Simulation summary

Formula & Space group & Theory & VLT (10 nm film) [%] & Bandwidth of hyperbolic dispersion [eV] & Interband ε_2 averaged over 800–2500 nm \\
\hline
orthorhombic Y5AsS4 & Immm & DFT (r2SCAN) & 84 & 0.00 & 4.5 \\
tetragonal CaY3Se4 & I4/mmm & DFT (r2SCAN) & 86 & 0.05 & 15 \\
MgIn2As2 & P63/mmc & DFT (r2SCAN) & 28 & 0.06 & 0.78 \\
Rb3Sr(BO3)2 & P-3m1 & DFT (r2SCAN) & 99 & 0.13 & 1.0 \\
CaC2-type lutetium dicarbide & I4/mmm & DFT (r2SCAN) & 80 & 0.32 & 0.39 \\
SrAg3Ga & I4mm & DFT (r2SCAN) & 36 & 0.00 & 36 \\
monoclinic SmCH & C2/m & DFT (r2SCAN) & 47 & 0.00 & 22 \\
tetragonal Ba2PtO4 & I4/mmm & DFT (r2SCAN) & 71 & 0.87 & 0.87 \\
hexagonal BaAgSn & P63/mmc & DFT (r2SCAN) & 56 & 0.00 & 17 \\
PbNb3S6 & P63/mcm & DFT (r2SCAN) & 42 & 0.15 & 0.99 \\
Ni2Cu & P-3m1 & DFT (r2SCAN) & 24 & 0.00 & 33 \\
tetragonal Ca6MgAl & I4/mmm & DFT (r2SCAN) & 56 & 0.00 & 28 \\
Zr6ON5 & C2/m & DFT (r2SCAN) & 47 & 0.00 & 45 \\
monoclinic La6Si2SbTe3 & C2/m & r2SCAN+rVV10 & 45 & 0.00 & 5.3 \\
monoclinic Sc5O5N & C2/m & DFT (r2SCAN) & 85 & 0.00 & 3.6 \\
monoclinic Ba2SrLaSe4 & P2/m & r2SCAN+rVV10 & 94 & 0.00 & 0.79 \\
tetragonal RaNb5O8 & P4/m & DFT (r2SCAN) & 40 & 0.00 & 4.2 \\
orthorhombic Ra2Au & Pnnm & DFT (r2SCAN) & 44 & 0.00 & 24 \\
tetragonal LiY4Se5 & I4/m & DFT (r2SCAN) & 86 & 0.00 & 12 \\
CaInSe2 & P4/mmm & r2SCAN+rVV10 & 81 & 0.24 & 0.00 \\
hexagonal YPd2Sn & P63/mmc & DFT (r2SCAN) & 62 & 0.00 & 24 \\
Ni3ZnSi2 & P6/mmm & DFT (r2SCAN) & 29 & 0.00 & 24 \\
Ra4TeI5 & Immm & r2SCAN+rVV10 & 95 & 0.59 & 2.4 \\
Ca7Ag2Au2 & Imm2 & DFT (r2SCAN) & 50 & 0.00 & 34 \\